Relaxed structures from a DFT study of a vacancy of S next to a vacancy of Zn in ZnS (F-43m)

They can include metastable forms, forms that only their symmetry keeps from distorting, and reference structures, such as a clean host or a free molecule. Many lattices were held, and may come from another functional. Learned potentials proposed many of the starting structures, and made any amorphous part.

A supercell with the defect (107 S and 107 Zn atoms, charge -2), relaxed in r2SCAN:
214
Lattice="0 16.1704 0 -16.1704 0 0 0 0 16.1704" pbc="T T T"
Zn -13.479 2.706 0.004
Zn -8.08 2.699 0.003
Zn -10.776 5.396 0.003
Zn -10.769 16.167 0.004
S -4.051 1.361 1.345
S -6.738 4.048 1.348
S -1.359 4.054 1.348
S -14.818 6.735 1.343
S -9.428 6.737 1.348
S -4.046 6.742 1.348
S -12.114 9.424 1.345
S -6.734 9.429 1.348
S -1.349 9.43 1.335
S -14.818 12.125 1.343
S -9.422 12.117 1.348
S -4.046 12.126 1.335
S -6.741 14.828 1.343
S -1.351 14.828 1.343
S -14.826 1.352 1.35
S -9.428 1.351 1.358
S -12.124 4.047 1.358
S -12.123 14.82 1.351
Zn -13.468 0.008 2.701
Zn -8.071 0.016 2.722
Zn -2.701 0.014 2.695
Zn -10.762 2.713 2.72
Zn -5.391 2.715 2.717
Zn -0.006 2.714 2.701
Zn -13.459 5.405 2.722
Zn -8.063 5.412 2.717
Zn -2.709 5.403 2.722
Zn -10.76 8.084 2.717
Zn -5.387 8.088 2.727
Zn -0.006 8.082 2.701
Zn -13.462 10.774 2.695
Zn -8.073 10.766 2.722
Zn -2.708 10.767 2.705
Zn -10.761 13.47 2.701
Zn -5.394 13.469 2.701
Zn 0.001 13.476 2.694
S -1.352 1.361 4.047
S -1.354 6.753 4.049
S -14.81 9.43 4.044
S -4.037 9.439 4.049
S -12.115 12.123 4.047
S -6.723 12.122 4.049
S -1.344 12.132 4.038
S -14.818 14.828 4.045
S -4.046 14.836 4.044
S -12.12 1.355 4.053
S -6.748 1.388 4.082
S -14.823 4.054 4.053
S -9.415 4.061 4.065
S -4.061 4.058 4.06
S -12.087 6.727 4.082
S -6.733 6.742 4.057
S -9.418 9.414 4.06
S -9.422 14.822 4.054
Zn -10.757 0.013 5.406
Zn -5.395 0.017 5.406
Zn -0.001 0.014 5.396
Zn -13.462 2.719 5.406
Zn -2.707 2.724 5.402
Zn -0.027 5.402 5.404
Zn -13.458 8.081 5.406
Zn -10.751 10.769 5.402
Zn -0.01 10.768 5.402
Zn -8.073 13.448 5.405
Zn -13.462 13.475 5.396
Zn -2.708 13.466 5.402
Zn -8.05 2.789 5.478
Zn -10.686 5.426 5.478
Zn -5.345 5.466 5.48
Zn -2.765 8.043 5.46
Zn -8.01 8.129 5.479
Zn -5.432 10.711 5.46
S -14.82 1.361 6.746
S -9.415 1.367 6.749
S -12.108 4.06 6.749
S -14.824 6.742 6.741
S -1.353 9.439 6.731
S -14.81 12.127 6.741
S -4.036 12.122 6.732
S -12.115 14.826 6.746
S -6.734 14.822 6.741
S -1.349 14.836 6.741
S -4.057 1.374 6.752
S -1.365 4.057 6.756
S -4.109 6.816 6.805
S -12.102 9.419 6.752
S -6.659 9.365 6.804
S -9.418 12.11 6.756
S -6.756 4.168 6.851
S -9.306 6.719 6.852
Zn -2.785 5.466 8.04
Zn -8.01 10.689 8.04
Zn -13.464 0.012 8.09
Zn -8.069 0.005 8.093
Zn -2.711 0.017 8.09
Zn -10.739 2.736 8.101
Zn -0.022 2.715 8.086
Zn -5.398 2.758 8.094
Zn -13.47 5.407 8.093
Zn -10.718 8.076 8.094
Zn -0.032 8.088 8.082
Zn -2.765 10.709 8.127
Zn -13.458 10.765 8.09
Zn -5.387 13.443 8.082
Zn -10.76 13.454 8.086
Zn -0.006 13.469 8.088
Zn -7.799 5.674 8.499
S -12.111 1.364 9.431
S -6.74 1.363 9.435
S -1.387 1.388 9.443
S -14.823 4.048 9.433
S -9.393 4.082 9.44
S -12.113 6.735 9.435
S -1.362 6.742 9.428
S -14.824 9.43 9.429
S -4.11 9.365 9.355
S -12.087 12.089 9.443
S -6.734 12.113 9.428
S -1.354 12.122 9.417
S -14.818 14.828 9.436
S -9.428 14.822 9.433
S -4.046 14.822 9.429
S -4.156 4.169 9.452
S -9.308 9.319 9.451
Zn -5.806 5.675 10.494
Zn -7.802 7.673 10.495
Zn -2.783 2.789 10.745
Zn -2.785 8.129 10.705
Zn -10.687 10.693 10.745
Zn -5.346 10.69 10.704
Zn -5.398 0.005 10.764
Zn -0.027 0.016 10.765
Zn -13.478 2.699 10.775
Zn -8.099 2.713 10.794
Zn -10.761 5.376 10.793
Zn -0.022 5.412 10.758
Zn -13.471 8.077 10.764
Zn -0.028 10.766 10.768
Zn -13.459 13.448 10.765
Zn -2.71 13.448 10.768
Zn -8.063 13.454 10.757
Zn -10.777 16.167 10.775
S -4.157 6.718 12.002
S -6.757 9.32 12.002
S -9.438 1.341 12.133
S -14.833 1.351 12.123
S -4.054 1.367 12.11
S -12.134 4.037 12.133
S -6.745 4.082 12.088
S -1.37 4.061 12.11
S -14.824 6.737 12.123
S -9.393 6.73 12.087
S -12.108 9.421 12.111
S -1.365 9.414 12.113
S -14.824 12.117 12.117
S -9.415 12.106 12.11
S -4.062 12.11 12.113
S -12.125 14.812 12.124
S -6.738 14.822 12.123
S -1.359 14.822 12.117
Zn -5.406 2.736 13.434
Zn -2.783 5.426 13.382
Zn -10.738 8.068 13.433
Zn -5.398 8.077 13.411
Zn -8.05 10.693 13.382
Zn -2.707 10.769 13.446
Zn -2.711 0.012 13.452
Zn -10.782 2.693 13.478
Zn -0.025 2.713 13.457
Zn -13.478 5.396 13.472
Zn -8.098 5.377 13.456
Zn -0.022 8.084 13.455
Zn -13.463 10.765 13.452
Zn -10.762 13.451 13.457
Zn -5.391 13.454 13.455
Zn -0.006 13.47 13.456
Zn -13.479 16.167 13.464
Zn -8.08 16.167 13.472
S -12.133 1.343 14.828
S -6.736 1.365 14.806
S -1.358 1.355 14.815
S -14.833 4.047 14.819
S -9.438 4.037 14.829
S -4.054 4.06 14.804
S -12.111 6.739 14.806
S -6.74 6.736 14.807
S -1.387 6.728 14.782
S -14.82 9.424 14.81
S -9.416 9.421 14.803
S -4.057 9.419 14.796
S -12.121 12.117 14.816
S -6.748 12.089 14.782
S -1.352 12.123 14.81
S -14.826 14.82 14.818
S -9.428 14.812 14.82
S -4.051 14.826 14.81
Zn -5.395 0.012 16.159
Zn -0.006 0.008 16.163
Zn -2.711 2.718 16.158
Zn -5.399 5.407 16.165
Zn -0.027 5.405 16.154
Zn -13.463 8.08 16.158
Zn -8.069 8.077 16.165
Zn -2.711 8.081 16.153
Zn -10.757 10.765 16.158
Zn -5.395 10.765 16.153
Zn -0.001 10.774 16.157
Zn -8.07 13.448 16.154
Zn -13.468 13.47 16.163
Zn -2.701 13.475 16.157
